Simulation summary

[HSE06] t-O₂Zr: calculated minimum direct band gap = 5.832 eV; vs measured: O2Zr (tetragonal, P42/nmc): smallest direct gap 5.87 eV (film, nanostructure, 5 nm layers in Al2O3 nanolaminate, Al2O3 absorption subtracted, optical transmission and reflection)